RaZnPF (No. 129), (101) surface, 7.6 Å film / PBEsol / ionisation energy 4.12 eV
In3Al3P5Sb (No. 6), Mg_In (next to 3 P and 1 Sb), 1 in 6 / HSE06 (remark: doubtful) / theoretical largest gap near EF 0.533 eV
WMo3CrC5 (No. 38), Cu_Cr, 1 in 5 / PBEsol / density of states within about 0.4 eV of the Fermi energy 0.291 states/eV per atom
ordered W0.5Mo0.5S1.5Se0.5, two-dimensional crystal / HISS (remark: doubtful) / ionisation energy 6.03 eV